Computed values

Au3CuAg2 in C2/m, +3% uniaxial strain along [010], other dimensions held / EAM (force field) / energy relative to the unstrained structure 7.527 meV atom⁻¹ / stress along the uniaxial loading direction (positive for tension) 4.814 GPa
HfTi2ZrN4 in P3m1, on the lattice of HfTi2MoN4 / DFT (LDA) / electronic DOS in a window of about ±0.2 eV centered on the Fermi energy 0.336 states/eV per atom